{"compound": "bare anatase TiO2(101)", "system": "Xe atom (no bond to the surface) of reacted XeF2 (split into Xe (with no bond to the surface) and 2 × F (on Ti)), coverage 0.86 per nm²", "method": "PBEsol ΔSCF on r²SCAN+rVV10 geometries", "remark": "not checked against measurements; other products may be lower", "shift in Xe 3d5/2 core ionisation energy relative to xenon attached to 2 F in XeF₂ gas [eV]": -4.66}
{"compound": "fluorinated wurtzite ZnO(101̄0) (F coverage 11.9 nm⁻²)", "system": "Xe atom (in FXe; bonded to F, and to O of the surface) of reacted XeF2 (split into FXe (on O) and F (on Zn)), coverage 0.75 per nm²", "method": "r²SCAN ΔSCF on r²SCAN+rVV10 geometries", "remark": "not checked against measurements; the surface is metastable, as it has a lower form; other products may be lower; less sure, as electrons probably drifted into a level that the hole pulls down", "shift in Xe 3d5/2 core ionisation energy relative to xenon attached to 2 F in XeF₂ gas [eV]": -1.51, "core-hole screening part of the Xe 3d5/2 CLS relative to Xe coordinated to 2 F in an isolated XeF₂ molecule [eV]": -2.10}